PBEsol run on W3B2 (space group P4/mbm), C substituting for B, 1 in 12 finished: electronic density of states near the Fermi level (within about 0.4 eV) = 0.437 states/eV per atom
PBEsol run on ZrScMg (space group P4/nmm) finished: average volume per atom = 22.6 Å³/atom
PBEsol run on LuYLa2O4Te2 (space group Amm2) finished: mean high-frequency relative permittivity = 7.364, orientationally averaged refractive index in the long-wavelength limit = 2.714
LDA run on Heusler FeCo2Si, Ru_Co, 1 out of 16 (remark: doubtful: it includes the strain energy of another functional's geometry) finished: ΔE_sub = 0.33 eV
r²SCAN+SOC run on PdPt8 (110) surface (space group I4/mmm), 17.6 Å thick film finished: electronic density of states near the Fermi level (within about 0.2 eV) = 1.589 states/eV per atom
LAK run on AgCa2Si3 (space group Fmmm), Pt_Ag, 1 out of 4 (remark: doubtful: it includes the strain energy of another functional's geometry) finished: ΔE_sub = -2.43 eV
PBEsol+U run on Li2Ba2SbBi (space group P-6m2), Ni_Li (next to 3 Bi), 1 out of 8 finished: calculated E_LUMO − E_HOMO = 0.000 eV
r²SCAN run on AlZnAu2La, (100) thin film, thickness of about 8 Å, with substitution of the outermost Al by Si finished: calculated band-gap energy = 0.00 eV
LDA run on Cu2Ru3O8 (space group C2/m), (100) surface, 14.1 Å film (remark: doubtful: it includes the strain energy of another functional's geometry) finished: surface formation energy = 0.61 J/m2
PBEsol run on AlCu4Sr2Ge3 (space group C222), Ni_Cu (site 3 of 3), 1 out of 12 finished: ΔE_sub = -0.41 eV
PBEsol run on BiInCuCo (110) surface (space group Pmc2_1), 9.7 Å thick film (remark: doubtful) finished: electronic density of states near the Fermi level (within about 0.2 eV) = 0.780 states/eV per atom
PET-OMat-S (machine-learned potential) run on NiCo2Ru (space group R3m) finished: shear modulus (VRH average) = 106.1 GPa, Hill-averaged Young's modulus = 271.2 GPa, elastic stiffness c11 = 384.1 GPa, elastic stiffness c12 = 147.4 GPa, elastic stiffness c13 = 99.62 GPa, elastic stiffness c33 = 376.1 GPa
r²SCAN run on Cu3Co2Hf3 (space group P31m), Rh_Co, 1 out of 6 finished: ΔE_sub = -0.88 eV
HSE06 run on LuYS3 (space group Cmcm) finished: ΔHf = -2.30 eV atom⁻¹
r²SCAN+SOC run on SnTi2N (space group P6_3/mmc), As_Sn, 1 out of 8 (remark: doubtful) finished: ΔE_sub = -0.31 eV
r²SCAN run on NbTi3Zr2N6 (space group P3m1), Sn_Zr (site 1 of 2), 1 out of 8 finished: electronic density of states near the Fermi level (within about 0.4 eV) = 0.382 states/eV per atom
BEEF-vdW run on SnZrHf2S8 (space group C2/m), isolated sheet, 1 layer thick (remark: doubtful: it includes the strain energy of another functional's geometry) finished: ΔHf = -1.26 eV atom⁻¹
HSE06 run on MoWZrS6, V_S⁰ (next to 1 Mo and 2 Zr) in a sheet, pure-element reservoirs, 27-atom supercell (remark: doubtful: it includes the strain energy of another functional's geometry) finished: formation energy E_f = 2.52 eV
r²SCAN+SOC run on NbZr3C4 (space group Cmmm), B_C (next to 2 Nb and 4 Zr), x_B = 6.25% finished: electronic density of states near the Fermi level (within about 0.4 eV) = 0.214 states/eV per atom
PBEsol run on Co2Nb (10-10) surface (space group P6_3/mmc), 4.1 Å thick film finished: WF = 4.17 eV
MACE-MPA-0 (machine-learned potential) run on PbTiAlSnO6 (space group Pm) (remark: doubtful: it relaxed to a cell whose proportions differ from the given one's by over 8%) finished: shear modulus (VRH average) = 40.61 GPa, Hill-averaged Young's modulus = 102.5 GPa, frequency of the highest optical mode at Γ in the computed cell = 793.8 cm⁻¹, formation energy referenced to the Amm2 phases of PbTi2SnO6 and PbAl2SnO6 = 40.87 meV per atom, ν (Hill average) = 0.262, isotropic aggregate VP = 4.479 km s⁻¹
PBEsol run on RhAsTe (001) surface (space group P2_13), 15.4 Å thick film finished: E_vac − E_VBM = 4.86 eV
optB88-vdW run on Mo3W2S2Se8 (space group Cm), isolated sheet, 1 layer thick finished: E_vac − E_VBM = 5.77 eV
HSE06 run on Zn2BeTe3 (space group Imm2) finished: ΔHf = -0.56 eV atom⁻¹
MACE-MPA-0 (machine-learned potential) run on chalcopyrite silver gallium telluride, Lu_Ag, 1 out of 8 finished: ΔE_sub = -1.06 eV
PET-MAD-S 1.6 (machine-learned potential) run on InHg2RbTe4 (010) surface (space group I222), 8.8 Å thick film finished: surface formation energy = 0.13 J/m2
r²SCAN run on Al16Ru7Ti6 (space group Fm-3m) finished: lattice parameter along the a axis = 12.07 Å
MVS run on Zn2CdMgTe4 (space group Amm2), In_Zn, 1 out of 8 finished: calculated widest band gap in the vicinity of the Fermi level = 2.122 eV, calculated E_LUMO − E_HOMO = 0.000 eV
vdW-DF-C09 run on Ag2Mg4Sr (001) surface (space group P4_2/mnm), 6.8 Å thick film finished: calculated band-gap energy = 0.00 eV
TM run on Ta2GeO6 (space group Cc), Se_O (site 4 of 6), 1 out of 24 (remark: doubtful: it includes the strain energy of another functional's geometry) finished: ΔE_sub = 6.06 eV
LDA run on NiS (nickel monosulfide) (space group P4_2/mmc) finished: electronic density of states near the Fermi level (within about 0.4 eV) = 0.649 states/eV per atom
r²SCAN+SOC run on AlIn5N3As3 (space group Cm), Si_As (site 2 of 3), 1 out of 9 finished: electronic density of states near the Fermi level (within about 0.4 eV) = 0.092 states/eV per atom